| formula | space group | case | method | DOS near EF (about ±0.2 eV) [states/eV per atom] |
|---|---|---|---|---|
| BaNi2P2 | #139 | ε_biax = +2% in the (001) plane, all other strains zero | DFT-r2SCAN | 0.685 |